DFT results

the reaction Ni(CH3N(CH3)CH2CHN(CH3)CH3)* → Ni* + CH3N(CH3)CH2CHN(CH3)CH3* on Ni/Si-terminated NiSi(010) (axes b < a < c) | rev-vdW-DF2 | Ni-N distance in the transition state (breaking bond) 3.40 Å | magnitude of the transition state's imaginary frequency (rigid slab) 253 cm-1 | net Bader charge on the adsorbate in the transition state -1.03 e | zero-point correction to the forward barrier -0.08 eV